{"compound": "ordered Sb2Te0.5Se2.5", "space_group": "P21/c", "method": "G0W0 from r2SCAN (with r2SCAN's spin-orbit coupling added)", "calculated lowest direct G₀W₀ quasiparticle gap including SOC [eV]": 1.13, "calculated Eg,dir − Eg (G0W0+SOC) [eV]": 0.02}
{"compound": "Li2TlMgSbSe4", "space_group": "R3m", "method": "G0W0 from r2SCAN (with r2SCAN's spin-orbit coupling added)", "calculated lowest direct G₀W₀ quasiparticle gap including SOC [eV]": 1.14, "calculated Eg,dir − Eg (G0W0+SOC) [eV]": 0.02}
{"compound": "ordered AgGa0.5Al0.5Te2", "space_group": "I-4", "method": "G0W0 from r2SCAN (with r2SCAN's spin-orbit coupling added)", "calculated lowest direct G₀W₀ quasiparticle gap including SOC [eV]": 1.60, "calculated Eg,dir − Eg (G0W0+SOC) [eV]": 0.00}
{"compound": "alpha-quartz-type GaAsO4", "space_group": "P3121", "method": "G0W0 from r2SCAN (with r2SCAN's spin-orbit coupling added)", "calculated lowest direct G₀W₀ quasiparticle gap including SOC [eV]": 6.73, "calculated Eg,dir − Eg (G0W0+SOC) [eV]": 0.09}
{"compound": "ordered In0.5Ga0.5As0.5P0.5", "space_group": "R3m", "method": "G0W0 from r2SCAN (with r2SCAN's spin-orbit coupling added)", "calculated lowest direct G₀W₀ quasiparticle gap including SOC [eV]": 1.12, "calculated Eg,dir − Eg (G0W0+SOC) [eV]": 0.00}
{"compound": "LaCdAsTe", "space_group": "P-3m1", "method": "G0W0 from r2SCAN (with r2SCAN's spin-orbit coupling added)", "calculated lowest direct G₀W₀ quasiparticle gap including SOC [eV]": 0.68, "calculated Eg,dir − Eg (G0W0+SOC) [eV]": 0.02}
{"compound": "Nb3TeBrCl6", "space_group": "P3m1", "method": "G0W0 from r2SCAN (with r2SCAN's spin-orbit coupling added)", "calculated lowest direct G₀W₀ quasiparticle gap including SOC [eV]": 1.67, "calculated Eg,dir − Eg (G0W0+SOC) [eV]": 0.00}
{"compound": "Cs3BiO", "space_group": "Cm", "method": "G0W0 from r2SCAN (with r2SCAN's spin-orbit coupling added)", "calculated lowest direct G₀W₀ quasiparticle gap including SOC [eV]": 1.47, "calculated Eg,dir − Eg (G0W0+SOC) [eV]": 0.06}
{"compound": "ZnSiSe", "space_group": "Pmn21", "method": "G0W0 from r2SCAN (with r2SCAN's spin-orbit coupling added)", "calculated lowest direct G₀W₀ quasiparticle gap including SOC [eV]": 2.38, "calculated Eg,dir − Eg (G0W0+SOC) [eV]": 0.00}
{"compound": "ilmenite NaSbO3", "method": "G0W0 from r2SCAN (with r2SCAN's spin-orbit coupling added)", "calculated lowest direct G₀W₀ quasiparticle gap including SOC [eV]": 5.83, "calculated Eg,dir − Eg (G0W0+SOC) [eV]": 0.17}
{"compound": "Tl3CdCl5 (thallium cadmium chloride)", "space_group": "C2/m", "method": "G0W0 from r2SCAN (with r2SCAN's spin-orbit coupling added)", "calculated lowest direct G₀W₀ quasiparticle gap including SOC [eV]": 4.40, "calculated Eg,dir − Eg (G0W0+SOC) [eV]": 0.28}
{"compound": "Li2Ca2MgSn2Te6", "space_group": "R3m", "method": "G0W0 from r2SCAN (with r2SCAN's spin-orbit coupling added)", "calculated lowest direct G₀W₀ quasiparticle gap including SOC [eV]": 1.07, "calculated Eg,dir − Eg (G0W0+SOC) [eV]": 0.00}
{"compound": "CdGeP2 chalcopyrite", "method": "G0W0 from r2SCAN (with r2SCAN's spin-orbit coupling added)", "calculated lowest direct G₀W₀ quasiparticle gap including SOC [eV]": 1.64, "calculated Eg,dir − Eg (G0W0+SOC) [eV]": 0.00}
{"compound": "SrPbS2 (strontium lead sulfide)", "space_group": "R-3m", "method": "G0W0 from r2SCAN (with r2SCAN's spin-orbit coupling added)", "calculated lowest direct G₀W₀ quasiparticle gap including SOC [eV]": 2.40, "calculated Eg,dir − Eg (G0W0+SOC) [eV]": 0.00}
{"compound": "Sb2SeS2", "space_group": "C2/m", "method": "G0W0 from r2SCAN (with r2SCAN's spin-orbit coupling added)", "calculated lowest direct G₀W₀ quasiparticle gap including SOC [eV]": 1.91, "calculated Eg,dir − Eg (G0W0+SOC) [eV]": 0.21}
{"compound": "(NO2)SbF6", "space_group": "Cmmm", "method": "G0W0 from r2SCAN (with r2SCAN's spin-orbit coupling added)", "calculated lowest direct G₀W₀ quasiparticle gap including SOC [eV]": 9.58, "calculated Eg,dir − Eg (G0W0+SOC) [eV]": 0.07}
{"compound": "InClF2", "space_group": "Imma", "method": "G0W0 from r2SCAN (with r2SCAN's spin-orbit coupling added)", "calculated lowest direct G₀W₀ quasiparticle gap including SOC [eV]": 4.78, "calculated Eg,dir − Eg (G0W0+SOC) [eV]": 0.04}
{"compound": "Ba3BiO5 (barium bismuth oxide)", "space_group": "Pmn21", "method": "G0W0 from r2SCAN (with r2SCAN's spin-orbit coupling added)", "calculated lowest direct G₀W₀ quasiparticle gap including SOC [eV]": 3.51, "calculated Eg,dir − Eg (G0W0+SOC) [eV]": 0.18}
{"compound": "As2S7", "space_group": "Imm2", "method": "G0W0 from r2SCAN (with r2SCAN's spin-orbit coupling added)", "calculated lowest direct G₀W₀ quasiparticle gap including SOC [eV]": 3.14, "calculated Eg,dir − Eg (G0W0+SOC) [eV]": 0.31}
{"compound": "Ag2Hg2SiSe3S2", "space_group": "P1", "method": "G0W0 from r2SCAN (with r2SCAN's spin-orbit coupling added)", "calculated lowest direct G₀W₀ quasiparticle gap including SOC [eV]": 1.32, "calculated Eg,dir − Eg (G0W0+SOC) [eV]": 0.04}
{"compound": "Ga5As3Te3", "space_group": "P31m", "method": "G0W0 from r2SCAN (with r2SCAN's spin-orbit coupling added)", "calculated lowest direct G₀W₀ quasiparticle gap including SOC [eV]": 1.05, "calculated Eg,dir − Eg (G0W0+SOC) [eV]": 0.00}
{"compound": "Ca3MgSnTe5", "space_group": "P3m1", "method": "G0W0 from r2SCAN (with r2SCAN's spin-orbit coupling added)", "calculated lowest direct G₀W₀ quasiparticle gap including SOC [eV]": 2.19, "calculated Eg,dir − Eg (G0W0+SOC) [eV]": 0.71}
{"compound": "Zn2ScGaO5", "space_group": "P63/mmc", "method": "G0W0 from r2SCAN (with r2SCAN's spin-orbit coupling added)", "calculated lowest direct G₀W₀ quasiparticle gap including SOC [eV]": 4.38, "calculated Eg,dir − Eg (G0W0+SOC) [eV]": 0.00}
{"compound": "Nb2Te3SeI4", "space_group": "P1", "method": "G0W0 from r2SCAN (with r2SCAN's spin-orbit coupling added)", "calculated lowest direct G₀W₀ quasiparticle gap including SOC [eV]": 1.53, "calculated Eg,dir − Eg (G0W0+SOC) [eV]": 0.06}
{"compound": "Ge2Si", "space_group": "Pmma", "method": "G0W0 from r2SCAN (with r2SCAN's spin-orbit coupling added)", "calculated lowest direct G₀W₀ quasiparticle gap including SOC [eV]": 0.84, "calculated Eg,dir − Eg (G0W0+SOC) [eV]": 0.01}
{"compound": "Li2ZnSiS4", "space_group": "Pc", "method": "G0W0 from r2SCAN (with r2SCAN's spin-orbit coupling added)", "calculated lowest direct G₀W₀ quasiparticle gap including SOC [eV]": 5.52, "calculated Eg,dir − Eg (G0W0+SOC) [eV]": 0.00}
{"compound": "SeO2", "space_group": "Ama2", "method": "G0W0 from r2SCAN (with r2SCAN's spin-orbit coupling added)", "calculated lowest direct G₀W₀ quasiparticle gap including SOC [eV]": 5.96, "calculated Eg,dir − Eg (G0W0+SOC) [eV]": 0.32}
{"compound": "Cs8Hf2Zr2Ti11GeO35Te", "space_group": "P1", "method": "G0W0 from r2SCAN (with r2SCAN's spin-orbit coupling added)", "calculated lowest direct G₀W₀ quasiparticle gap including SOC [eV]": 5.07, "calculated Eg,dir − Eg (G0W0+SOC) [eV]": 0.01}
{"compound": "Ba2PtO3 (barium platinum oxide)", "space_group": "Immm", "method": "G0W0 from r2SCAN (with r2SCAN's spin-orbit coupling added)", "calculated lowest direct G₀W₀ quasiparticle gap including SOC [eV]": 1.94, "calculated Eg,dir − Eg (G0W0+SOC) [eV]": 0.01}
{"compound": "CsSbF6", "space_group": "R-3", "method": "G0W0 from r2SCAN (with r2SCAN's spin-orbit coupling added)", "calculated lowest direct G₀W₀ quasiparticle gap including SOC [eV]": 10.78, "calculated Eg,dir − Eg (G0W0+SOC) [eV]": 0.09}
{"compound": "Ba3HfO5 (barium hafnium oxide)", "space_group": "P4/mmm", "method": "G0W0 from r2SCAN (with r2SCAN's spin-orbit coupling added)", "calculated lowest direct G₀W₀ quasiparticle gap including SOC [eV]": 4.52, "calculated Eg,dir − Eg (G0W0+SOC) [eV]": 0.02}
{"compound": "MgZn2Be2Te5 (magnesium zinc beryllium telluride)", "space_group": "C2", "method": "G0W0 from r2SCAN (with r2SCAN's spin-orbit coupling added)", "calculated lowest direct G₀W₀ quasiparticle gap including SOC [eV]": 3.33, "calculated Eg,dir − Eg (G0W0+SOC) [eV]": 0.24}